Calculated properties

MgCsPO₄ [P2₁/c]
functional: r2SCAN meta-GGA
remark: without LO-TO splitting
highest zone-center phonon frequency: 1146 cm⁻¹